methylated amorphous SiO2 with 2.8 Si-CH3/nm² and 1.4 OH/nm² (model of SiOCH), trihydrido(trimethylamine)aluminium adsorbed, 1.45 nm² supercell
functional: r2SCAN+rVV10
remark: one patch of a glass that a learned potential made; the slab may have a lower form
shift in the slab cell's dipole moment caused by adsorption (positive end towards vacuum counted as positive): -0.31 e Å
ΔE_ZPE of adsorption: 0.05 eV
harmonic ΔS of adsorption at 250 °C and 1 bar: -159 J/(mol K)